Computed values

Crystal	Symmetry	Case	Functional	Enthalpy of solution of Cu [eV]	Enthalpy of solution of Cu at saturation [eV]	Cu impurity relaxation volume Ω$_{rel}$ [Å3]	Heat of solution at saturation minus that from the element [eV]
Ta4BC3	Cmcm	dilute Cu solute	r²SCAN	2.00	2.00	7.3	0.00